gaseous Ti(MeCp)Br3⁻, doublet, anion of: tribromo(methylcyclopentadienyl)titanium by ωB97X-D3(BJ) → smallest Br-Ti-MeCp angle 113 degrees, largest Br-Ti-MeCp angle 119 degrees